Computed values

InNb7 (Im-3m, no. 229); r2SCAN+rVV10; V/N 18.2 Å³/atom
Lu2N4Ta3 (P63/mmc, no. 194); r2SCAN, harmonic; ω_max (r2SCAN) 654 cm^-1; min. cell-doubling phonon freq. (r2SCAN, imaginary as negative) 12 cm^-1; r2SCAN upper-to-lower edge frequency ratio of the lowest phonon band gap (1 if no gap) 1.76
IrMnO4 (Cmmm, no. 65); r2SCAN; ΔH_f -1.44 eV/atom
MgO3Pt (R-3, no. 148), temperature: 300; r2SCAN; phonon thermal conductivity along the c axis at 300 K from r2SCAN Boltzmann transport calculations 13.71 W m⁻¹ K⁻¹
MnOsV2 (Fm-3m, no. 225); r2SCAN; V/N 13.5 Å³/atom
K2NiO2 (I4/mmm, no. 139); r2SCAN+U; shear modulus 16 GPa; Young's modulus (Y) 42 GPa
Cr2N3Nb (P63/mmc, no. 194), spins: c; r2SCAN with spin-orbit coupling; energy gap at the r²SCAN level with spin–orbit interaction 0.00 eV
AlGaO5Ti (Amm2, no. 38); r2SCAN; mass per unit volume 4.39 g cm⁻³; energy above the convex hull of competing phases 41 meV atom⁻¹; cohesive energy (E_coh) 6.06 eV/atom
Fe2CoRh (Fm-3m), start: r²SCAN; G0W0 from r2SCAN; G0W0 electron lifetime at 2 eV 2.8 fs; G0W0 electron inelastic mean free path at 2 eV 1.4 nm; G0W0 hole lifetime at 2 eV 12.8 fs; hole IMFP at 2 eV (G0W0) 2.6 nm; G0W0 electron inelastic mean free path at 5 eV 1.1 nm; ratio of majority-spin to minority-spin electron inelastic mean free paths at 2 eV (G0W0) 30.3
AlAs4CuSi2 (I-4, no. 82), temperature: 300; Boltzmann equation in the hybrid HSE06; average lattice thermal conductivity at 300 K (HSE06) 29.0 W m⁻¹ K⁻¹; lowest directional lattice thermal conductivity at 300 K from the Boltzmann transport equation with HSE06 26.92 W m⁻¹ K⁻¹; max-to-min anisotropy ratio of the phonon thermal conductivity at 300 K from HSE06 BTE calculations 1.12; average phonon broadening relative to mode frequency at 300 K from the BTE with the HSE06 hybrid functional 0.51 %; fractional contribution of the wave-like channel to κ_ph at T = 300 K (BTE, HSE06 force constants) 0.36 %
CsGe2I5 (C2/m, no. 12); r2SCAN+rVV10; ΔH_f -0.67 eV/atom
PdSnTh (F-43m, no. 216); r2SCAN; mass per unit volume 9.75 g cm⁻³; energy above the convex hull of competing phases -116 meV atom⁻¹; cohesive energy (E_coh) 5.39 eV/atom
Ba4Nb4O24Pb3Ti4 (P-3m1, no. 164), (10-10) slab; r2SCAN; WF 3.08 eV
CuNbO3 (C2/m); r2SCAN+U; K_0 54 GPa
Cs3BiTe3 (Pnma), no spin; r2SCAN+rVV10; ΔH_f -0.96 eV/atom
BaMgMo3O8 (P63mc, no. 186); r2SCAN+U; mass per unit volume 4.95 g cm⁻³; energy above the convex hull of competing phases 208 meV atom⁻¹
yttrium oxyfluoride (P2/c, no. 13); r2SCAN; shear modulus 63 GPa; Young's modulus (Y) 161 GPa
W6Fe7 (R-3m); r2SCAN; V/N 13.2 Å³/atom
ordered TiGe0.5Si1.5 (C2221, no. 20), (130) slab; r2SCAN; surface energy 1.70 J/m^2
manganese silicon nitride (I-42d, no. 122), temperature: 300; Boltzmann equation in r2SCAN; average frequency-normalised phonon linewidth at 300 K (Boltzmann transport, r2SCAN) 0.51 %; ratio of coherence conductivity κ_c to total lattice thermal conductivity κ_L at 300 K (BTE with the r2SCAN functional) 0.34 %
PtI2 (R-3); HSE06+D3; ΔH_f -0.15 eV/atom [lab value: PtI2 (phase not stated): formation enthalpy -16.7 kJ/mol, or -0.0577 eV/atom (298 K)]
C2Y3 (P-3m1, no. 164); optB86b-vdW; total magnetic moment per atom 0.00 μ_B/atom
CaHf2N3 (P-3m1); r2SCAN; calculated energy gap 0.00 eV
Al4Bi2InSb3 (R3m, no. 160); r2SCAN+rVV10; calculated minimum direct band gap 0.67 eV